Computed values

Q: What does PBEsol ΔSCF on r2SCAN+rVV10 geometries give for an O atom (bonded to H and C, and to Si of the surface) of intact adsorbed iPrOH on amorphous SiO2 after drying, with 1.4 free OH/nm² and exposed, strained Si centers (coverage 0.69 × 10¹⁴ cm⁻²) (remark: its lab check passed, but had no case like this; one small patch, and a learned potential made the glass; the surface is metastable, as it has a lower form; at best metastable, as a reacted form is lower)?
A: The oxygen 1s ionisation energy referred to the adsorbate-free surface's vacuum level after calibration against a single measured line is 541.02 eV and the ΔBE(O 1s) vs. the substrate peak is 2.84 eV.

Q: What does r2SCAN ΔSCF on r2SCAN+rVV10 geometries give for a surface O atom (bonded to Si, and to Mo of the adsorbate; level with the adsorbate-free surface's top heavy atom) beside the adsorbed product of the step O-H* + MoO2Cl2 → O-MoO2Cl* + HCl on OH/H-terminated Si(100)-(2×1) (one of each per dimer, all OH on the same side of the dimer row) (coverage 0.85 × 10¹⁴ cm⁻²) (remark: its lab check passed, but had no case like this; the product may have lower forms)?
A: The oxygen 1s ionisation energy referred to the adsorbate-free surface's vacuum level after calibration against a single measured line is 536.13 eV.

Task: estimate the r2SCAN ΔSCF on r2SCAN+rVV10 geometries result for an O atom (in MoO2; bonded to Mo, and to 3 W of the surface; one of 2 alike) of the adsorbed product of the step MoO2Cl* → MoO2* + Cl* (earlier: MoO2Cl2 dissociates at its bond to Cl) on pristine W(110) (coverage 0.88 × 10¹⁴ cm⁻²) (remark: its lab check passed, but had no case like this; the product may have lower forms).
Answer: O 1s core-level binding energy relative to E_F (calibrated against one experimental peak) 530.86 eV

Q: What does PBEsol ΔSCF on r2SCAN+rVV10 geometries give for an O atom (bonded to H and C, and to Hf of the surface) of intact adsorbed EtOH on amorphous HfO2 with 6.7 OH per nm² (coverage 0.84 per nm²) (remark: its lab check passed, but had no case like this; one small patch, and a learned potential made the glass)?
A: The oxygen 1s ionisation energy referred to the adsorbate-free surface's vacuum level after calibration against a single measured line is 538.00 eV and the ΔBE(O 1s) vs. the substrate peak is 3.49 eV.

Task: estimate the PBEsol ΔSCF on r2SCAN+rVV10 geometries result for a surface O atom (bonded to 2 Al, and to Ti of the adsorbate; accepting an H bond from O; 2.4 Å below the adsorbate-free surface's top heavy atom) beside intact adsorbed TiCl4 on Al2O3 (amorphous, 7.2 surface OH per nm²) (coverage 0.90 × 10¹⁴ cm⁻²) (remark: its lab check passed, but had no case like this; one small patch, and a learned potential made the glass; the surface is metastable, as it has a lower form).
Answer: oxygen 1s ionisation energy referred to the adsorbate-free surface's vacuum level after calibration against a single measured line 536.09 eV and ΔBE(O 1s) vs. the substrate peak 0.05 eV

Task: estimate the PBEsol ΔSCF on r2SCAN geometries result for an O atom (bonded to 3 Hf at 2.08 to 2.53 Å and 1 Pt at 2.12 Å; 2.2 Å into the amorphous HfO2 from the electrode's outer plane) in a stack of Pt(111)/a-HfO2/Pt(111) (remark: atoms' shifts narrowly missed their lab check; one small model of the interface; the stack has a lower, rebuilt form; the oxide's binding energies are probably too high).
Answer: O 1s core-level binding energy referenced to E_F and calibrated against one experimental peak 529.64 eV

Q: What does r2SCAN ΔSCF on r2SCAN+rVV10 geometries give for a surface O atom (bonded to H and 2 Zr; 0.1 Å above the adsorbate-free surface's top heavy atom) beside reacted HF (split into F (on Zr) and H (on O)) on ZrO2(-111) (monoclinic, clean surface) (coverage 0.75 × 10¹⁴ cm⁻²) (remark: its lab check passed, but had no case like this; other products may be lower)?
A: The oxygen 1s ionisation energy referred to the adsorbate-free surface's vacuum level after calibration against a single measured line is 536.91 eV, the ΔBE(O 1s) vs. the substrate peak is 1.76 eV, the O 1s CLS in the initial-state approximation, relative to the substrate peak is 0.49 eV and the screening component of the substrate-referenced oxygen 1s binding-energy shift is 1.27 eV.

Task: estimate the PBEsol ΔSCF on r2SCAN+rVV10 geometries result for a surface O atom (bonded to 3 Mo, and to Ta of the adsorbate; 0.1 Å above the adsorbate-free surface's top heavy atom; one of 2 alike) beside reacted TaCl5 (split into Cl4Ta (on Mo and O) and Cl (on Mo)) on half-monolayer (2×1) phase of O in triply coordinated sites on Mo(110) (coverage 0.89 × 10¹⁴ cm⁻²) (remark: its lab check passed, but had no case like this; other products may be lower).
Answer: O 1s core-level binding energy relative to E_F (calibrated against one experimental peak) 531.40 eV

Q: What does PBEsol ΔSCF on r2SCAN+rVV10 geometries give for an O atom (bonded to H and C) of intact adsorbed tBuCOOH on pristine Cu(111) (coverage 1.14 × 10¹⁴ cm⁻²) (remark: its lab check passed, but had no case like this)?
A: The O 1s core-level binding energy relative to E_F (calibrated against one experimental peak) is 533.42 eV.

Task: estimate the PBEsol ΔSCF on r2SCAN+rVV10 geometries result for a surface O atom (bonded to Zn, and to Ta of the adsorbate; 0.3 Å below the adsorbate-free surface's top heavy atom) beside the adsorbed product of the step Ta(NMe2)5 → Ta(NMe2)4* + NMe2* on pristine surface of amorphous InGaZnO4 (coverage 0.86 × 10¹⁴ cm⁻²) (remark: its lab check passed, but had no case like this; one small patch, and a learned potential made the glass; the product may have lower forms).
Answer: oxygen 1s ionisation energy referred to the adsorbate-free surface's vacuum level after calibration against a single measured line 535.78 eV and ΔBE(O 1s) vs. the substrate peak -0.31 eV

Q: What does RPBE ΔSCF on r2SCAN+rVV10 geometries give for an O atom (in CO; bonded to C) of the adsorbed product of the step Ru(dmbd)(CO)3 → Ru(dmbd)(CO)2* + CO* (dmbd = 2,3-dimethylbutadiene) on pristine Ru(0001) (coverage 0.99 × 10¹⁴ cm⁻²) (remark: its lab check passed, but had no case like this; the product may have lower forms)?
A: The O 1s core-level binding energy relative to E_F (calibrated against one experimental peak) is 530.29 eV.

Q: What does LAK ΔSCF on r2SCAN geometries give for an O atom (bonded to 1 Si at 1.60 Å and 1 Ti at 1.88 Å with an angle of 142°; 1.9 Å into the amorphous SiO2 from the electrode's outer plane) in a stack of amorphous SiO2 sandwiched between TiN(001) electrodes with 1.7 additional O atoms/nm² (remark: atoms' shifts narrowly missed their lab check; one small model of the interface; the oxide's binding energies are probably too high)?
A: The O 1s core-level binding energy referenced to E_F and calibrated against one experimental peak is 530.61 eV.

Q: What does r2SCAN ΔSCF on r2SCAN+rVV10 geometries give for an O atom (bonded to H and C) of intact adsorbed HCOOH on pristine Rh(111) (coverage 1.01 × 10¹⁴ cm⁻²) (remark: at best metastable, as a reacted form is lower)?
A: The O 1s core-level binding energy relative to E_F (calibrated against one experimental peak) is 533.25 eV.

Q: What does r2SCAN ΔSCF on r2SCAN+rVV10 geometries give for an O atom (in ClMoO2; bonded to Mo, and to In of the surface; one of 2 alike) of the adsorbed product of the step MoO2Cl2 → MoO2Cl* + Cl* on bare bixbyite In2O3(111) (coverage 0.56 per nm²) (remark: its lab check passed, but had no case like this; the product may have lower forms)?
A: The oxygen 1s ionisation energy referred to the adsorbate-free surface's vacuum level after calibration against a single measured line is 536.49 eV, the ΔBE(O 1s) vs. the substrate peak is 1.55 eV, the O 1s CLS in the initial-state approximation, relative to the substrate peak is 1.30 eV and the screening component of the substrate-referenced oxygen 1s binding-energy shift is 0.25 eV.

Task: estimate the r2SCAN ΔSCF on HSE06 geometries result for the mean line of the regular O atoms inside the amorphous SiO2 in a stack of SiO2 on (001)-oriented Si (remark: one small model of the interface).
Answer: XPS binding energy of O 1s from the silicon valence-band edge, calibrated to a single measured peak 532.63 eV

Task: estimate the r2SCAN ΔSCF on r2SCAN+rVV10 geometries result for a surface O atom (bonded to 3 Pt; level with the surface's top heavy atom; one of 4 alike) of 0.25 ML O(fcc)/Pt(111)-(2×2).
Answer: O 1s core-level binding energy relative to E_F (calibrated against one experimental peak) 530.16 eV

Q: What does r2SCAN ΔSCF on r2SCAN+rVV10 geometries give for a surface O atom (bonded to 3 Ti, and to Hf of the adsorbate; 1.1 Å below the adsorbate-free surface's top heavy atom) beside the adsorbed product of the step HfCl4 → HfCl3* + Cl* on pristine (110) facet of rutile-type TiO2 (coverage 0.87 × 10¹⁴ cm⁻²) (remark: its lab check passed, but had no case like this; the product may have lower forms)?
A: The oxygen 1s ionisation energy referred to the adsorbate-free surface's vacuum level after calibration against a single measured line is 536.23 eV, the ΔBE(O 1s) vs. the substrate peak is 0.18 eV, the O 1s CLS in the initial-state approximation, relative to the substrate peak is 0.03 eV and the screening component of the substrate-referenced oxygen 1s binding-energy shift is 0.15 eV.

Q: What does HSE06 ΔSCF on r2SCAN+rVV10 geometries give for an O atom (in ClMoO2; bonded to Mo; one of 2 alike) of the adsorbed product of the step Si-H* + MoO2Cl2 → Si-MoO2Cl* + HCl on 4H-SiC(0001), with one H on each top Si atom (coverage 1.02 per nm²) (remark: its lab check passed, but had no case like this; the product may have lower forms; less sure, as electrons probably drifted into a level that the hole pulls down)?
A: The oxygen 1s ionisation energy referred to the adsorbate-free surface's vacuum level after calibration against a single measured line is 536.27 eV.